Calculated properties

formula	symmetry	system	method	remark	calculated bandgap energy [eV]
Hg5Se4Te	R3m	-1.5% biaxial strain in the (0001) plane	PBEsol	-	0.0
V3PO7	R3m	parallel spin configuration	PBE0	doubtful: the k-points may have missed a band edge, or a crossing of bands	3.7
AuAgCo2In2	P3m1	-	PBEsol	-	0.0
C4H8CuN2O4	P2_1/c	under 2 GPa	HSE06+D3	-	4.0
HfTiPtS6	P3m1	-	HSE06+D3(BJ)	-	1.0
HfTiTl4Al6	Amm2	-	PBEsol	-	0.0
C4H12Br4FeP	F-43m	under 1 GPa	HSE06+D3	-	3.1
Al2SSeTe	Cm	in the unit cell of Ga2SSeTe	DD-RSH-CAM	-	2.5